* SrCu₃Si₂ (10-10) surface in P6₃/mmc, 7.0 Å thin film: vdW-DF-cx work function Φ 3.80 eV
* AgSb₂Te₄ in R-3m, nanosheet, 2 monolayers: optB88-vdW work function Φ 5.05 eV
* MgAgAs-type LuPtSb (110) surface, 9.1 Å thin film: GGA-PBEsol (remark: doubtful) work function Φ 3.75 eV
* Ti₃B₄ (010) surface in Immm, 4.8 Å thin film: r²SCAN work function Φ 4.43 eV